Computed values

According to r2SCAN+rVV10, a Ru atom (bonded to 4 O) of intact adsorbed RuO4 on bare Al(111) (coverage 0.91 per nm²) (remark: at best metastable, as a reacted form is lower) has a min. Ru-O bond distance of 1.66 angstrom, a d_max(Ru–O) of 1.87 angstrom and a height along the surface normal, measured from the adsorbate-free slab's topmost heavy atom of 3.0 angstrom.